Compound & Space group & System & Method & Remark & Result \\
\hline
Pt(111), with a quarter layer of O in fcc hollows (2×2) & - & surface Pt atom (bonded to 9 Pt, and to C of the adsorbate; 1.0 Å below the adsorbate-free surface's top heavy atom; one of 2 alike) beside the adsorbed product of the step Pt(MeCp)Me3 → C9H15Pt* + H* (Pt(MeCp)Me3 dissociates at a C-H bond of the ring's methyl), coverage 0.94 per nm² & r2SCAN on r2SCAN+rVV10 geometries & the program warned about the relaxation's electronic state; the product may have lower forms & ground-state QTAIM charge of Pt 0.08 e; Bader charge of Pt with the core hole (hole charge included) 0.11 e; range (max − min) of Pt 4f7/2 shifts over like atoms in the initial-state approximation 0.11 eV \\
rhodium monosilicide & Pnma & platinum hopping between interstitial positions, short axis b, intermediate axis a, long axis c & r2SCAN meta-GGA & - & platinum Bader net charge in the minimum-energy state -0.91 e; Pt magnetic moment in the lowest-energy configuration 0 μ_B; ΔV$_{rel}$ (ground state) 22.0 Å3; d$_{min}$(Pt-Si) in the lowest-energy configuration 2.41 Å; d$_{min}$(Pt-Rh) in the lowest-energy configuration 2.77 Å \\